Calculations on cubic double perovskite barium magnesium rhenium oxide with DFT-r2SCAN yield an energy released on CO2 uptake of 1.39 eV per molecule and a CO2 mass uptake (step 1) of 12.6 %.